First-principles data

copper dialuminide (CuAl<sub>2</sub>) (space group I4/mcm), interstitial I (I<sub>i</sub>) diffusion, on the way I takes a site of Al and pushes that atom out by DFT (r2SCAN) (remark: not checked against measurements; the small cell strains the interstitial, raising its energy; the small cell strains the saddle, raising its energy; the whole cell distorts at a saddle, so it may depend much on the cell's size) => E<sub>m</sub> along [001] (no ZPE) 0.66 eV, E<sub>m</sub> along [001] (with ZPE) 0.64 eV
dititanium nitride (Ti<sub>2</sub>N) (space group P4<sub>2</sub>/mnm), interstitial H (H<sub>i</sub>) diffusion by DFT (r2SCAN) (remark: not checked against measurements) => E<sub>m</sub> along [001] (no ZPE) 0.08 eV, E<sub>m</sub> along [001] (with ZPE) 0.02 eV
palladium silicide (Pd<sub>2</sub>Si) (space group P-62m), interstitial F (F<sub>i</sub>) diffusion by RPBE on rescaled r2SCAN geometries (remark: not checked against measurements) => E<sub>m</sub> along [001] (no ZPE) 1.33 eV, ZPE-corrected migration barrier in the [001] direction (ZPE from r2SCAN) 1.33 eV
Re (space group P63/mmc), H migration by the interstitial mechanism by r2SCAN+rVV10 on rescaled r2SCAN geometries (remark: the same calculation in r2SCAN missed its lab check on activation energies) => E<sub>m</sub> along [001] (no ZPE) 0.47 eV, ZPE-corrected migration barrier in the [001] direction (ZPE from r2SCAN) 0.55 eV